Within PBEsol, Ga substituting for Ge in ThGeSe (I4/mmm) (1 in 10) (remark: doubtful) is found to have a substitution energy E$_{sub}$ of 0.6 eV.
Within PBE, ScTaInC (#187) is found to have a lattice constant a of 3.234 Å and a c-axis lattice parameter of 14.83 Å.